Calculated properties

formula  symmetry  system  functional  remark  result
Ru(0001) covered by a quarter monolayer of hcp-hollow O in a (2×2) structure  -  band of the antisymmetric deformation of CH3 bonded to N (mixed with the antisymmetric deformation of CH3 bonded to Si; the 2nd highest in wavenumber of 3 such; 2 modes per cell) at the reacting site after the step SiMe3(NMe2) → SiMe3* + NMe2*, slab model with a cell area of 1.0 nm²  r2SCAN+rVV10  such values missed their lab check in r2SCAN+rVV10; the product may have lower forms  intensity-weighted harmonic frequency ΣI_iω_i/ΣI_i 1470 cm^-1; harmonic freq. (deuterated, H → D) 1063 cm^-1
AlAs  -  pair made of the H interstitial and an Al vacancy, lowest-energy configuration for each charge state  HSE06  the spin is unsure; it may have changed its form; not checked against measurements  (0/-1) transition level above the valence band maximum under -2% biaxial (001) in-plane strain, for the lowest-energy orientation 0.569 eV
gaseous SnCl2(AsH3)  -  name: (arsine)dichlorotin  binary-encounter-Bethe (BEB) theory on G0W0 levels//ωB97X-D3(BJ)  not checked against measurements  σ_ion (total, electron impact, 70 eV) 17.0 Å²; σ_ion (total, electron impact, 100 eV) 15.8 Å²; σ_ion (total, electron impact, 200 eV) 11.6 Å²; σ_ion (total, electron impact, 500 eV) 6.42 Å²; σ_ion (total, electron impact, 1000 eV) 3.79 Å²
hexagonal Re  #194  unsupported (10-11) film with a thickness of 2.95 nm, made, 28 atomic layers, Re termination top and bottom, bulk-truncated d_12 = 0.35 Å  RPBE on rescaled r2SCAN geometries  not checked against measurements  excess energy with respect to bulk at 0 K 0.198 eV atom⁻¹; energy relative to bulk, normalised to the nominal surface area (T = 0 K) 3.13 J/m^2
hydroxylated α-Al₂O₃(0001) with 15.3 bridging OH per nm²  -  reaction O-H* + O-Y(OH)2* → (O)2Y(OH)* + H2O (condensation; following O-H* + YCp3 → O-Y(C5H5)2* + CpH and then O-Y(C5H5)2* + H2O → O-Y(C5H5)(OH)* + CpH and then O-Y(C5H5)(OH)* + H2O → O-Y(OH)2* + CpH; the grafted Y is bonded to one O and two OH of the surface), computational cell spanning 1.37 nm^2  transition-state theory on RPBE//r2SCAN+rVV10  not checked against measurements; the products lie above the transition state  log_10 of the elementary rate constant k in s⁻¹ for passage over the barrier at T = 100 °C 4.3; log_10 of the elementary rate constant k in s⁻¹ for passage over the barrier at T = 200 °C 6.0; log_10 of the elementary rate constant k in s⁻¹ for passage over the barrier at T = 300 °C 7.1; log_10 of the elementary rate constant k in s⁻¹ for passage over the barrier at T = 400 °C 7.9
hexagonal Ti  #194  diffusion of interstitial Ni  PBEsol on r2SCAN geometries  the same calculation in r2SCAN missed its lab check  highest transition-state energy, with the substitutional dopant as the zero of energy 1.35 eV
Mo(110)/w-Al₀.₆₇Sc₀.₃₃N(0001)/Mo(110) capacitor in short circuit  -  8 cation planes thick, ordered alloy with zigzag chains of the rarer cation, bcc Mo strained to fit the film, abrupt single-domain model, with 1 N removed and 1 O added for each outermost cation at its top interface, polarized toward the top interface  TASK on r2SCAN+rVV10 geometries  not checked against measurements  E_z in the film (+z along the out-of-plane polarization) 0.0 MV/cm
monoclinic ZrO2  P21/c  C on O's site next to Ge on Zr's site, charge +1, spin 1/2, on the O site with 4 Zr at a mean 2.21 Å, about C1 symmetry, nucleus: Zr with 7 O at 2.02 to 2.33 Å, 3.24 Å from the atom with the most spin  PBEsol on HSE06 geometries  this charge is never the stable one; the isotropic part lacks core polarization  ⁹¹Zr anisotropic hyperfine coupling constant b (A∥ = a + 2b) -1.76 MHz
reaction of ScBr₃ with CH₃SH to form Sc(CH₃S)Br₂ and HBr in the gas phase  -  -  PBE0-D3(BJ)//ωB97X-D3(BJ)  the same calculation in ωB97M-V missed its lab check on transition metals' reaction enthalpies  Δ_rH(298 K) 71.5 kJ mol⁻¹
bixbyite In2O3  Ia-3  interstitial H next to interstitial O, net spin 1 μB at charge +2 and 0 μB at charge +1, in a metastable form at charge +2  HSE06  the pair isn't bound at some charges; such values missed their lab check  accepting-mode phonon energy ħΩ for charge state +2, along the +2/+1 configuration coordinate 31 meV; E_rel (q = +1, from the q = +2 geometry) 1.61 eV; Huang–Rhys factor in charge state +1, starting from the geometry of charge state +2 37; accepting-mode phonon energy ħΩ for charge state +1, along the +2/+1 configuration coordinate 41 meV; emission linewidth at 0 K for electron capture by the +2 charge state 0.54 eV
Bi substituting for Al at the Σ7 (321)[-111] symmetric tilt grain boundary in fcc Al  -  one Bi atom per 0.30 nm² of boundary, pulled along its normal at 0 K with the lateral lattice held, 52-site bicrystal 4.9 Å across at its narrowest with boundaries 14 Å apart, strain counted from the clean bicrystal's length, tension positive  r2SCAN  a rearranged structure's, as it has already given way in part  axial stress at an applied strain of 24% 4.8 GPa
Zn at the Σ3 (112)[1-10] symmetric tilt grain boundary in fcc Ir  -  one solute atom per 0.72 nm²  r2SCAN  not checked against measurements  E(solute at its most stable site on either fracture surface) − E(solute on a substitutional site in bulk Ir) -1.22 eV
freestanding (0001)-oriented film of wurtzite ZnO (P63mc, 7 cation layers thick)  -  2×2 cell, with 2 × (OH⁻ added on the positive face and H⁺ added on the negative face), doped with 1 Ga for Zn and 1 N for O per 36 Å² cell, dopants in the outermost cation layer at the polarization's positive face  PBEsol on r2SCAN+rVV10 geometries  the same calculation in r2SCAN+rVV10 missed its lab check  ΔE_seg(Ga) relative to the middle of the film, < 0 if favorable -0.352 eV per Ga
aqueous-phase complexation reaction Ru(OH)₄(H₂O)₂ + HSO₄⁻ + H⁺ ⇌ RuO(SO₄)(H₂O)₄ + H₂O  -  ligand, in any protonation state: sulfate  r2SCAN-D4/SMD//B3LYP-D4 with 12 explicit outer waters  not checked against measurements, and ωB97M-V/SMD's mean absolute error on binding constants is 2.5 log units  log_10 K (25 °C) -0.6
oxygen diffusion from below toward the Pt(111) surface  -  O coverage 10.6 nm⁻² (5 per cell), least strongly bound atom, lowest-energy site at depth 2.15–4.3 Å → lowest-energy subsurface site at depth ≤ 2.15 Å, others stay on the surface  BEEF-vdW on rescaled rev-vdW-DF2 geometries  not checked against measurements; the layer reconstructs the surface, and other reconstructions may be lower; a whole plane shifted sideways, so it may depend on the slab's size; metastable, as a structure with a displaced host atom lies lower; the saddle leads to a state with a displaced host atom; not the effective barrier, as the route passes a lower minimum that would trap the atom  energy of the saddle point relative to the starting site, without zero-point energy 0.16 eV
the reaction SiH2Cl2* → SiHCl2* + H* on Si-terminated TaSi2(10-12) precovered with 7.9 CH3O per nm²  -  1.53 nm² cell  harmonic transition-state theory on rev-vdW-DF2  this method missed its lab check on clean surfaces' barriers; the layer has a lower arrangement that the search missed; the surface itself rearranges; counts from the reactant's rearranged layer; the top may be too high, as its layer is in a higher form than the reactant's; the search may have missed a lower arrangement of the layer; may include a further rebuilding of the surface; the barrier may be too low, as DFT didn't follow the whole path  log10 of the probability of reaction per impinging gas molecule at 300 °C, provided the layer does not block it -8.0
3-atom W cluster on hydroxylated monoclinic HfO₂(-111), with 2.3 terminal OH and 2.3 bridging OH per nm²  -  -  r2SCAN+rVV10  this method missed its lab check; reactions weren't searched for, so a lower one may exist  energy of the configuration with broken surface bonds relative to the lowest-energy intact one -0.31 eV
pristine MgO(100)  -  etch step SOCl2(g) → Cl (on 1 Mg) + SOCl (on 2 Mg and 1 O), with the surface's Mg-O parted (SOCl2 breaking its S-Cl bond), lateral cell size: 1.41 nm²  r2SCAN+rVV10  not checked against measurements  reactant adsorption energy (negative if bound) -0.79 eV; E(product) − E(separated reactants) -1.47 eV
rutile GeO₂  -  pair made of a Si atom occupying a Ge lattice site and an Al atom occupying a Ge lattice site, charge state -1  r2SCAN  -  q_Bader(O) averaged over 2 atoms 1.2 Å from the defect center -1.51 e; q_Bader(O) averaged over 2 atoms 2.3 Å from the defect center -1.39 e; q_Bader(O) averaged over 2 atoms 2.4 Å from the defect center -1.36 e; q_Bader(O) averaged over 2 atoms 3.0 Å from the defect center -1.40 e; q_Bader(O) averaged over 2 atoms 3.1 Å from the defect center -1.38 e; q_Bader(O) averaged over 2 atoms 3.6 Å from the defect center -1.29 e
InP  -  Ga atom occupying a P lattice site, charge -1, spin 1/2, about C1 symmetry, nucleus: In with 1 Ga at 2.55 Å and 3 P at 2.57 to 2.62 Å, 2.55 Å from the atom with the most spin  HSE06  -  atomic spin population (Voronoi partitioning) 0.046 electrons; s-orbital spin population in the atom's PAW sphere 0.010 electrons; p-projected spin magnetization within the atom's PAW sphere 0.035 electrons; d-orbital spin population in the atom's PAW sphere 0.008 electrons
bare θ-TaN(0001), ending in Ta  -  ordered monolayer of the thiol C10H5F17S (R-SH → RS* + ½ H2, R = 1H,1H,2H,2H-perfluorodecyl), Γ = 3.36 molecules nm⁻², 1/cell  r2SCAN+rVV10 on rev-vdW-DF2 geometries  not checked against measurements; the uncoated surface has a lower, rebuilt form  SAM formation energy per molecule vs the unfunctionalized surface and gas-phase precursor (negative if exothermic) -4.01 eV
aqueous PAA/HF oxidation of the edge SiH₂-Si bond on an H-terminated Si10 cage representing Si(100)  -  explicit solvation +3 H2O, 1 M etchant, components pre-bound, alternative to the lowest path located, one-step oxidation  ωB97M-V/C-PCM//B3LYP-D4  this method missed its lab check  ΔG‡ at 25 °C (maximum rise in G from the reactants or any prior minimum) 134.8 kJ mol⁻¹
gas-phase ligand exchange between WOF₄ and AlI₃ to form WOF₃I and AlFI₂  -  -  ωB97M-V//ωB97X-D3(BJ)  not checked against measurements  Δ_rH(298 K) 7.8 kJ mol⁻¹; ΔG_rxn (100 °C, 1 bar) -1.6 kJ mol⁻¹; ΔG_rxn (200 °C, 1 bar) -4.4 kJ mol⁻¹; ΔG_rxn (300 °C, 1 bar) -7.2 kJ mol⁻¹; ΔG_rxn (400 °C, 1 bar) -10.1 kJ mol⁻¹
clean GaAs(110) surface  -  surface Ga atom (bonded to 3 As, and to S of the adsorbate; 0.4 Å below the adsorbate-free surface's top heavy atom) beside intact adsorbed H2S, θ = 0.74 nm⁻²  r2SCAN on r2SCAN+rVV10 geometries  -  Bader atomic charge q(Ga) in the electronic ground state 0.74 e; final-state Bader charge of Ga, including the core-hole charge 0.68 e
TiN  Fm-3m  ordered alloy with P on 1 of 8 N sites, neutral Ti8N7P cell of symmetry Fm-3m, in tension along [100], other stresses relaxed  r2SCAN  -  ε_trans (⊥ load, ⊥ [010]) at ε_axial = +1% -0.2 %; ε_trans (⊥ load, ⊥ [010]) at ε_axial = +2.5% -0.4 %; ε_trans (⊥ load, ⊥ [010]) at ε_axial = +5% -0.8 %; ε_trans (⊥ load, ⊥ [010]) at ε_axial = +7.5% -1.2 %; ε_trans (⊥ load, ⊥ [010]) at ε_axial = +10% -1.5 %; ε_trans (⊥ load, ⊥ [010]) at ε_axial = +12.5% -1.8 %
InGaAs₂  -  In primary knock-on atom (PKA), CuAu-type ordered zincblende, As_4 first-neighbour shell, 144 atoms, T = 0 K, direction [-0.48 -0.73 1] at 14° to the closest bond, passing 0.6 Å from the As atom 2.5 Å ahead, one MD run with a 10.9 eV recoil  r2SCAN molecular dynamics  -  E_kin of the PKA at 7.85 fs 10.23 eV; E_kin of the PKA at 10.56 fs 9.59 eV; E_kin of the PKA at 16.32 fs 7.35 eV; E_kin of the PKA at 23.13 fs 4.06 eV; E_kin of the PKA at 34.17 fs 1.43 eV; E_kin of the PKA at 50.65 fs 0.89 eV
amorphous Ga2O3  -  O atom (neighbours Ga at 1.84 Å (which has 4 O), Ga at 1.90 Å (5 O), Ga at 2.01 Å (5 O)), defect-free, quenched sample 7, 1 eV broadening, energy scale calibrated to ZnO's measured peak  LAK with a full core hole on r2SCAN geometries  such values missed their lab check; a learned potential made the glass  onset energy of the oxygen K-edge NEXAFS spectrum at the 0.25 Mb level 532.17 eV; spectral centroid E_c of the oxygen K-edge absorption in the range 528 to 548 eV 539.11 eV; O K-edge XANES peak energy (peak 1 of 4) 533.6 eV; position of the 2nd of 4 oxygen K-edge absorption peaks 537.0 eV; E_peak (O K-edge absorption, peak 3 of 4) 539.2 eV; O K-edge NEXAFS peak position (4th of 4) 544.8 eV
a-InZnO (In:Zn = 5:1)  -  Zn atom (bonded to 5 O; to 4 O without the defect; 3.37 Å from the defect) at an O vacancy holding two H (charge 0; as two H on metals; the missing O was bonded to 3 In; nearest metals In at 1.8 Å, In at 2.3 Å, In at 2.4 Å, In at 3.1 Å and In at 3.3 Å)  r2SCAN  such values missed their lab check; a learned potential made the glass  ⁶⁷Zn quadrupole coupling constant (C_Q) 28.2 MHz; EFG asymmetry parameter η 0.17
AlN  #186  ordered alloy formed by replacing 1 out of every 8 N atoms with Te, wurtzite-type, uncharged Al₈N₇Te cell in space group P3m1, [0001] tensile loading with all other stresses relaxed to zero  r2SCAN  the structure may change to another form before the highest stress  ε_trans (⊥ load, ⊥ [2-1-10]) at ε_axial = +19.6% -1.6 %; ε_trans (⊥ load, ⊥ [2-1-10]) at ε_axial = +20% -1.6 %; ε_trans (⊥ load, ⊥ [2-1-10]) at ε_axial = +20.6% -1.6 %; ε_trans (⊥ load, ⊥ [2-1-10]) at ε_axial = +21.2% -1.6 %; ε_trans (⊥ load, ⊥ [2-1-10]) at ε_axial = +22.5% -1.6 %
a free-standing (0001) film of 10 cation layers cut from wurtzite (P63mc) GaN  -  2×2 cell, with 1 × (N³⁻ added on the positive face and N³⁻ taken off on the negative face) per 35 Å² cell  r2SCAN+rVV10  not checked against measurements  ECoN in cation layer 1 (numbered from the positive face of the polarization) 3.7; ECoN in cation layer 2 (numbered from the positive face of the polarization) 4.0; ECoN in cation layer 3 (numbered from the positive face of the polarization) 4.0; ECoN in cation layer 4 (numbered from the positive face of the polarization) 4.0; ECoN in cation layer 5 (numbered from the positive face of the polarization) 4.0; ECoN in cation layer 6 (numbered from the positive face of the polarization) 4.0
Si  -  N interstitial  r2SCAN with HSE06 band edges  a lower state may be missing; unreliable, as a larger cell changes the relaxation energy greatly  relaxation energy E_rel (electron capture, initial charge +1) 0.30 eV
a shorted capacitor of wurtzite Zn0.67Mg0.33O (0001) between Al-ended CoAl(001) electrodes  -  8 cation planes thick, ordered alloy with zigzag chains of the rarer cation, CsCl-type CoAl strained to fit the film, single domain  r2SCAN+rVV10  not checked against measurements; an interface reacted; sensitive to the k-mesh; carriers spilled into the film in r2SCAN+rVV10, so barriers and fields reflect a pinned band edge, not the interface  E_z in the film (+z along the out-of-plane polarization) -0.9 MV/cm